DFT results

Calculations on fluorite-type GeO$_2$ with DFT-LDA yield a formation energy per atom of -1.4 eV/atom. In the lab, GeO2 (amorphous) shows a formation enthalpy of -539.39 kJ/mol (298 K).
Calculations on Ge$_3$Si$_5$ (space group Cm) (uniaxial strain ∥ [100]: -1.5%) with Tersoff (force field) (remark: without LO-TO splitting) yield a highest phonon wavenumber at q = 0 (without LO–TO splitting) of 518 cm⁻¹.
Calculations on RhHfGe (space group P$\bar{6}$2m) (under biaxial strain of +2% in the (0001) plane, other dimensions fixed) with r²SCAN yield a mean density of states in a window of roughly ±0.2 eV centred on E$_F$ of 0.629 states/eV per atom and a mean biaxial stress (tension positive) of 7.471 GPa.
With PBE+U, we obtain for V$_3$LuO$_9$ (space group P2$_1$/m) an a-axis lattice constant of 5.053 Å, a b-axis length of 7.128 Å, a c-axis length of 7.864 Å and a conventional unit cell angle β of 92.40 deg.
Calculations on InGa$_2$N$_3$ (space group R3) with HSE06@PBE yield a computed electronic band gap of 1.9 eV.
Calculations on Ni$_2$PtPdCo$_2$ (space group P3m1) (uniaxial strain ∥ [0001]: +0.8%) with GGA-PBEsol yield a volume of 12 Å³/atom.
With GGA-PBE, we obtain for ZnHg$_2$Mg$_3$S$_6$ (space group P3m1) a computed direct gap E$_g$,dir of 0.997 eV.
Calculations on Zr$_2$SrBaO$_6$ (space group P4/mmm) with r²SCAN (remark: doubtful) yield a harmonic mean of the directional hole effective masses of 1.276 m_0.